Within DFT-PBEsol, DyAgCu4 (I-4m2) is found to have a lattice constant a of 4.969 Å, a lattice constant c of 7.035 Å, a density of 10.03 g/cm³, a mean distance to the nearest neighbour of 2.616 Å and a mean distance from Cu to its 6 nearest neighbours of 2.485 Å.

Within DFT-HSE06, a chlorine-on-sulfur substitution (4-fold site) in BaCo<sub>2</sub>S<sub>3</sub> (Cmcm) (1 in every 12 substituted) (remark: doubtful: it includes the strain energy of another functional's geometry) is found to have a substitution energy of 0.66 eV.

Ag<sub>2</sub>AlF<sub>5</sub> (Immm) was studied in DFT-PBEsol, where its energy of formation equals -2.23 eV per atom.

Within DFT-HSE06, Zn<sub>2</sub>Cd<sub>4</sub>S<sub>5</sub>Se (P1) is found to have a theoretical band gap of 2.23 eV.